According to r²SCAN+rVV10, ZrO2, tetragonal, S.G. P42/nmc, cation sites 3.12% Mg and 6.25% Nb (zero external stress, random alloy modelled by one Zr29Nb2MgO64 SQS) has a volume per cation site of 33.45 Å³.
According to GGA-PBEsol, bulk diffusion of S in fcc Ag (remark: the same calculation in r2SCAN missed its lab check) has a migration barrier of the pair of substitutional S and a vacancy on Ag sites of 0.61 eV and a migration barrier of the S interstitial or interstitialcy of 0.50 eV.
At the PBE0-D3(BJ)//ωB97X-D3(BJ) level, the gas-phase dissociative ionization e⁻ + Y(EtCp) → Y⁺ + EtCp + 2 e⁻ (remark: not checked against measurements; a ground state's spin is unsure) shows a thermochemical threshold energy at 0 K of 10.15 eV.
According to ωB97M-V/SMD//B3LYP-D4, the second intermediate in the aqueous cleavage of the Si-Si bond of Si(OH)-Si across the dimer of a nine-atom cage cut from Si(100) and capped with H (a cluster model of silicon) by F⁻ (3 further explicit waters, etchant at 1 mol/L, associative path; at this point: with the bond broken and a new group on the center) has an intrinsic atomic orbital charge on the central Si of 1.12 e, an intrinsic atomic orbital charge on the leaving Si of -0.42 e and a Si-F Wiberg bond order (new bond) of 0.59.
According to scalar-relativistic Hartree-Fock, the Kr–Mo pair (neutral atoms, isolated) (lowest electronic state obtained, classical binary collision, repulsive part of the potential only, energy in the centre-of-mass frame) (remark: not checked against measurements) has a momentum-transfer cross section (at 100 eV) of 5.06 Å², a momentum-transfer cross section (at 300 eV) of 3.09 Å², a momentum-transfer cross section (at 1000 eV) of 1.62 Å² and a momentum-transfer cross section (at 3000 eV) of 0.843 Å².
According to HSE06 on r²SCAN geometries, an O atom (bonded to 3 Ga at 1.85 to 2.01 Å) (the lower in coupling of 2 such) in a-Ga2O3 (defect-free quenched configuration #2) (remark: such values missed their lab check; a learned potential made the glass; the sign means little, as η is near 1) has a quadrupole coupling C_Q of ¹⁷O of -3.90 MHz.
At the harmonic transition-state theory on RPBE//rev-vdW-DF2 level, the reaction W(OH)F4* → WOF4* + H* on Si-terminated tetragonal WSi2(112) (remark: a lower minimum than the products' lies just after the saddle) shows a log10 of the backward rate constant in s⁻¹ (300 °C, per site at unit coverages) of -3.2.
According to r²SCAN, a Zn atom (with a share of the trapped electrons; neighbours O at 1.94 and 2.09 Å; nearest metal Zn at 2.36 Å; 2.7 Å from the defect) at interstitial H (charge -1; as a hydroxyl; nearest metals Zn at 2.4 Å, Ga at 2.4 Å, Zn at 2.4 Å, Zn at 2.7 Å and Zn at 2.7 Å) in amorphous Ga-Zn-O with Ga:Zn = 1:2 (remark: a learned potential made the glass; metals trap two of the electrons, and in HSE06 such forms are almost never as stable as charge +1) has a gain of s electrons in the atom's sphere (relative to the same atom without the defect) of 0.16.
According to harmonic transition-state theory on RPBE//rev-vdW-DF2, the reaction HCl* → Cl* + H* on Si-terminated tetragonal MoSi2(112) precovered with 3.2 Cl per nm² (periodic surface cell of 1.24 square nanometres) (remark: any barrier to entering the layer is left out) has a log10 of the reaction probability per collision from the gas (300 °C, if the layer doesn't block it) of -5.0.
According to r²SCAN-D4//ωB97X-D3(BJ), the gas-phase dissociative electron attachment e⁻ + BCl(NMe3) → BCl⁻ + NMe3 (remark: not checked against measurements) has a thermochemical threshold energy at 0 K of 0.43 eV.
According to rev-vdW-DF2//r²SCAN+rVV10, the reaction H2O(g) → OH* + H* (dissociative adsorption; OH goes to the Ga atom and H to the N atom) at two bonded surface atoms (bare Ga and bare N) on clean GaN(11-20) (1.14 nm² cell) (remark: not checked against measurements) has an adsorption energy before reaction (negative if bound) of -1.42 eV and a reaction energy (from the separated reactants to the product) of -1.49 eV.
According to transition-state theory on rev-vdW-DF2//r²SCAN+rVV10, iodoethane adsorbed on methylated amorphous SiO2 (a model of SiOCH), with 2.8 Si-CH3 and 1.4 OH per nm² (1.45 nm² cell, gas at 10 Pa) (remark: not checked against measurements; one patch of a glass that a learned potential made; the slab may have a lower form) has a log10 of the equilibrium fractional coverage by the intact molecule, ignoring reactions (250 °C) of -8.3.